Computed values

Q: What does DFT (LDA) give for AlSCl (space group #156) (+1.5% uniaxial strain along [1-100]) (remark: without LO-TO splitting)?
A: The top optical phonon is 575 cm-1.